ZrS (P4/nmm), (001) surface, 16.1 Å film by PET-OMAD-S (machine-learned potential) => E_surf 0.28 J m-2